DFT results

crystal  symmetry  theory  result
WNbAl10  P312  SG4  density of states within about 0.4 eV of the Fermi level 0.416 states/eV per atom
NaPbSeCl  R3m, no. 160  LDA  volume 25 Å³ per atom